Calculated properties

alpha-titanium carbosilicide
functional: r2SCAN
root-mean-square Fermi velocity: 0.48 ×10⁶ m/s
logarithmic average phonon frequency ω_log: 29 meV
Allen–Dynes root-mean-square phonon frequency ω2: 40 meV
electron-phonon coupling constant λ times mean square phonon energy: 630 meV²
phonon energy at which the cumulative electron-phonon coupling λ(ω) reaches half its total: 34 meV
ħω_max: 88 meV

Zr5Te4 (space group I4/m)
functional: r2SCAN
root-mean-square Fermi velocity: 0.30 ×10⁶ m/s
logarithmic average phonon frequency ω_log: 14 meV
Allen–Dynes root-mean-square phonon frequency ω2: 16 meV
electron-phonon coupling constant λ times mean square phonon energy: 120 meV²
phonon energy at which the cumulative electron-phonon coupling λ(ω) reaches half its total: 15 meV
ħω_max: 26 meV

PtTe (space group R-3m)
functional: PBEsol + SOC
root-mean-square Fermi velocity: 0.79 ×10⁶ m/s
logarithmic average phonon frequency ω_log: 9.3 meV
Allen–Dynes root-mean-square phonon frequency ω2: 12 meV
electron-phonon coupling constant λ times mean square phonon energy: 70 meV²
phonon energy at which the cumulative electron-phonon coupling λ(ω) reaches half its total: 8.6 meV
ħω_max: 23 meV

MgTa3Ru4 (space group I4/mmm)
functional: PBEsol + SOC
root-mean-square Fermi velocity: 0.36 ×10⁶ m/s
logarithmic average phonon frequency ω_log: 18 meV
Allen–Dynes root-mean-square phonon frequency ω2: 19 meV
electron-phonon coupling constant λ times mean square phonon energy: 150 meV²
phonon energy at which the cumulative electron-phonon coupling λ(ω) reaches half its total: 19 meV
ħω_max: 42 meV

L12 Mg3In (space group Pm-3m)
functional: r2SCAN
root-mean-square Fermi velocity: 1.17 ×10⁶ m/s
logarithmic average phonon frequency ω_log: 13 meV
Allen–Dynes root-mean-square phonon frequency ω2: 18 meV
electron-phonon coupling constant λ times mean square phonon energy: 120 meV²
phonon energy at which the cumulative electron-phonon coupling λ(ω) reaches half its total: 11 meV
ħω_max: 33 meV

Y2Sn5 (space group Pmmn)
functional: r2SCAN
root-mean-square Fermi velocity: 0.72 ×10⁶ m/s
logarithmic average phonon frequency ω_log: 12 meV
Allen–Dynes root-mean-square phonon frequency ω2: 14 meV
electron-phonon coupling constant λ times mean square phonon energy: 78 meV²
phonon energy at which the cumulative electron-phonon coupling λ(ω) reaches half its total: 13 meV
ħω_max: 23 meV

Nb5Ge3 (space group I4/mcm)
functional: r2SCAN
root-mean-square Fermi velocity: 0.46 ×10⁶ m/s
logarithmic average phonon frequency ω_log: 20 meV
Allen–Dynes root-mean-square phonon frequency ω2: 22 meV
electron-phonon coupling constant λ times mean square phonon energy: 200 meV²
phonon energy at which the cumulative electron-phonon coupling λ(ω) reaches half its total: 19 meV
ħω_max: 40 meV

Y3AlC3 (space group Pmma)
functional: r2SCAN
root-mean-square Fermi velocity: 0.50 ×10⁶ m/s
logarithmic average phonon frequency ω_log: 27 meV
Allen–Dynes root-mean-square phonon frequency ω2: 43 meV
electron-phonon coupling constant λ times mean square phonon energy: 630 meV²
phonon energy at which the cumulative electron-phonon coupling λ(ω) reaches half its total: 26 meV
ħω_max: 190 meV

Ti4AuInN2 (space group P-6m2)
functional: r2SCAN
root-mean-square Fermi velocity: 0.33 ×10⁶ m/s
logarithmic average phonon frequency ω_log: 25 meV
Allen–Dynes root-mean-square phonon frequency ω2: 36 meV
electron-phonon coupling constant λ times mean square phonon energy: 490 meV²
phonon energy at which the cumulative electron-phonon coupling λ(ω) reaches half its total: 30 meV
ħω_max: 73 meV

YRhGe (space group Pnma)
functional: r2SCAN
root-mean-square Fermi velocity: 0.41 ×10⁶ m/s
logarithmic average phonon frequency ω_log: 14 meV
Allen–Dynes root-mean-square phonon frequency ω2: 16 meV
electron-phonon coupling constant λ times mean square phonon energy: 100 meV²
phonon energy at which the cumulative electron-phonon coupling λ(ω) reaches half its total: 14 meV
ħω_max: 30 meV

SrCuSn2 (space group Cmcm)
functional: PBEsol + SOC
root-mean-square Fermi velocity: 0.72 ×10⁶ m/s
logarithmic average phonon frequency ω_log: 7.2 meV
Allen–Dynes root-mean-square phonon frequency ω2: 10 meV
electron-phonon coupling constant λ times mean square phonon energy: 51 meV²
phonon energy at which the cumulative electron-phonon coupling λ(ω) reaches half its total: 7.2 meV
ħω_max: 26 meV

SnP3 (tin triphosphide) (space group R-3m)
functional: r2SCAN
root-mean-square Fermi velocity: 0.72 ×10⁶ m/s
logarithmic average phonon frequency ω_log: 18 meV
Allen–Dynes root-mean-square phonon frequency ω2: 25 meV
electron-phonon coupling constant λ times mean square phonon energy: 220 meV²
phonon energy at which the cumulative electron-phonon coupling λ(ω) reaches half its total: 18 meV
ħω_max: 52 meV

Y5MgAg4 (space group P4/mmm)
functional: r2SCAN
root-mean-square Fermi velocity: 0.48 ×10⁶ m/s
logarithmic average phonon frequency ω_log: 9.7 meV
Allen–Dynes root-mean-square phonon frequency ω2: 13 meV
electron-phonon coupling constant λ times mean square phonon energy: 67 meV²
phonon energy at which the cumulative electron-phonon coupling λ(ω) reaches half its total: 9.2 meV
ħω_max: 29 meV

Pd5Si2 (space group C2/c)
functional: r2SCAN
root-mean-square Fermi velocity: 0.52 ×10⁶ m/s
logarithmic average phonon frequency ω_log: 9.9 meV
Allen–Dynes root-mean-square phonon frequency ω2: 17 meV
electron-phonon coupling constant λ times mean square phonon energy: 120 meV²
phonon energy at which the cumulative electron-phonon coupling λ(ω) reaches half its total: 8.9 meV
ħω_max: 50 meV

Tb4MgIr (space group F-43m)
functional: r2SCAN
root-mean-square Fermi velocity: 0.19 ×10⁶ m/s
logarithmic average phonon frequency ω_log: 7.8 meV
Allen–Dynes root-mean-square phonon frequency ω2: 10 meV
electron-phonon coupling constant λ times mean square phonon energy: 56 meV²
phonon energy at which the cumulative electron-phonon coupling λ(ω) reaches half its total: 7.7 meV
ħω_max: 34 meV

ScGa2 (space group Imma)
functional: r2SCAN
root-mean-square Fermi velocity: 0.49 ×10⁶ m/s
logarithmic average phonon frequency ω_log: 17 meV
Allen–Dynes root-mean-square phonon frequency ω2: 20 meV
electron-phonon coupling constant λ times mean square phonon energy: 170 meV²
phonon energy at which the cumulative electron-phonon coupling λ(ω) reaches half its total: 18 meV
ħω_max: 32 meV

YPt2In (space group P63/mmc)
functional: PBEsol + SOC
root-mean-square Fermi velocity: 0.47 ×10⁶ m/s
logarithmic average phonon frequency ω_log: 11 meV
Allen–Dynes root-mean-square phonon frequency ω2: 13 meV
electron-phonon coupling constant λ times mean square phonon energy: 68 meV²
phonon energy at which the cumulative electron-phonon coupling λ(ω) reaches half its total: 11 meV
ħω_max: 24 meV

PrNiGe3 (space group Cmmm)
functional: r2SCAN
root-mean-square Fermi velocity: 0.66 ×10⁶ m/s
logarithmic average phonon frequency ω_log: 13 meV
Allen–Dynes root-mean-square phonon frequency ω2: 15 meV
electron-phonon coupling constant λ times mean square phonon energy: 99 meV²
phonon energy at which the cumulative electron-phonon coupling λ(ω) reaches half its total: 12 meV
ħω_max: 36 meV

YSc4O (space group Cmcm)
functional: r2SCAN
root-mean-square Fermi velocity: 0.22 ×10⁶ m/s
logarithmic average phonon frequency ω_log: 16 meV
Allen–Dynes root-mean-square phonon frequency ω2: 20 meV
electron-phonon coupling constant λ times mean square phonon energy: 180 meV²
phonon energy at which the cumulative electron-phonon coupling λ(ω) reaches half its total: 17 meV
ħω_max: 46 meV

L12 ZrIr3
functional: PBEsol + SOC
root-mean-square Fermi velocity: 0.50 ×10⁶ m/s
logarithmic average phonon frequency ω_log: 16 meV
Allen–Dynes root-mean-square phonon frequency ω2: 18 meV
electron-phonon coupling constant λ times mean square phonon energy: 120 meV²
phonon energy at which the cumulative electron-phonon coupling λ(ω) reaches half its total: 17 meV
ħω_max: 28 meV

Sc2ZrN3 (space group Immm)
functional: r2SCAN
root-mean-square Fermi velocity: 0.86 ×10⁶ m/s
logarithmic average phonon frequency ω_log: 45 meV
Allen–Dynes root-mean-square phonon frequency ω2: 51 meV
electron-phonon coupling constant λ times mean square phonon energy: 890 meV²
phonon energy at which the cumulative electron-phonon coupling λ(ω) reaches half its total: 56 meV
ħω_max: 76 meV

DyCuAl (space group P-62m)
functional: r2SCAN
root-mean-square Fermi velocity: 0.42 ×10⁶ m/s
logarithmic average phonon frequency ω_log: 14 meV
Allen–Dynes root-mean-square phonon frequency ω2: 18 meV
electron-phonon coupling constant λ times mean square phonon energy: 140 meV²
phonon energy at which the cumulative electron-phonon coupling λ(ω) reaches half its total: 12 meV
ħω_max: 39 meV

Ir (space group P63/mmc)
functional: PBEsol + SOC
root-mean-square Fermi velocity: 0.58 ×10⁶ m/s
logarithmic average phonon frequency ω_log: 17 meV
Allen–Dynes root-mean-square phonon frequency ω2: 18 meV
electron-phonon coupling constant λ times mean square phonon energy: 150 meV²
phonon energy at which the cumulative electron-phonon coupling λ(ω) reaches half its total: 18 meV
ħω_max: 25 meV

ScRhGa5 (space group P4/mmm)
functional: r2SCAN
root-mean-square Fermi velocity: 0.82 ×10⁶ m/s
logarithmic average phonon frequency ω_log: 15 meV
Allen–Dynes root-mean-square phonon frequency ω2: 18 meV
electron-phonon coupling constant λ times mean square phonon energy: 120 meV²
phonon energy at which the cumulative electron-phonon coupling λ(ω) reaches half its total: 16 meV
ħω_max: 36 meV

Mg5Ga2 (space group Ibam)
functional: r2SCAN
root-mean-square Fermi velocity: 0.78 ×10⁶ m/s
logarithmic average phonon frequency ω_log: 15 meV
Allen–Dynes root-mean-square phonon frequency ω2: 19 meV
electron-phonon coupling constant λ times mean square phonon energy: 150 meV²
phonon energy at which the cumulative electron-phonon coupling λ(ω) reaches half its total: 15 meV
ħω_max: 39 meV

Sn5Te6 (space group R-3m)
functional: PBEsol + SOC
root-mean-square Fermi velocity: 0.49 ×10⁶ m/s
logarithmic average phonon frequency ω_log: 7.4 meV
Allen–Dynes root-mean-square phonon frequency ω2: 9.5 meV
electron-phonon coupling constant λ times mean square phonon energy: 45 meV²
phonon energy at which the cumulative electron-phonon coupling λ(ω) reaches half its total: 8.0 meV
ħω_max: 19 meV

HfTe3 (hafnium tritelluride) (space group P21/m)
functional: PBEsol + SOC
root-mean-square Fermi velocity: 0.69 ×10⁶ m/s
logarithmic average phonon frequency ω_log: 10 meV
Allen–Dynes root-mean-square phonon frequency ω2: 12 meV
electron-phonon coupling constant λ times mean square phonon energy: 60 meV²
phonon energy at which the cumulative electron-phonon coupling λ(ω) reaches half its total: 11 meV
ħω_max: 23 meV

TbCuSb2 (space group P4/nmm)
functional: r2SCAN
root-mean-square Fermi velocity: 0.87 ×10⁶ m/s
logarithmic average phonon frequency ω_log: 9.4 meV
Allen–Dynes root-mean-square phonon frequency ω2: 12 meV
electron-phonon coupling constant λ times mean square phonon energy: 63 meV²
phonon energy at which the cumulative electron-phonon coupling λ(ω) reaches half its total: 11 meV
ħω_max: 22 meV

Ti3C2O (space group C2/m)
functional: r2SCAN
root-mean-square Fermi velocity: 0.47 ×10⁶ m/s
logarithmic average phonon frequency ω_log: 42 meV
Allen–Dynes root-mean-square phonon frequency ω2: 50 meV
electron-phonon coupling constant λ times mean square phonon energy: 970 meV²
phonon energy at which the cumulative electron-phonon coupling λ(ω) reaches half its total: 42 meV
ħω_max: 87 meV

TbPdAl (space group P-62m)
functional: r2SCAN
root-mean-square Fermi velocity: 0.42 ×10⁶ m/s
logarithmic average phonon frequency ω_log: 12 meV
Allen–Dynes root-mean-square phonon frequency ω2: 16 meV
electron-phonon coupling constant λ times mean square phonon energy: 120 meV²
phonon energy at which the cumulative electron-phonon coupling λ(ω) reaches half its total: 12 meV
ħω_max: 38 meV

hexagonal close-packed osmium
functional: r2SCAN
root-mean-square Fermi velocity: 0.83 ×10⁶ m/s
logarithmic average phonon frequency ω_log: 20 meV
Allen–Dynes root-mean-square phonon frequency ω2: 21 meV
electron-phonon coupling constant λ times mean square phonon energy: 190 meV²
phonon energy at which the cumulative electron-phonon coupling λ(ω) reaches half its total: 20 meV
ħω_max: 28 meV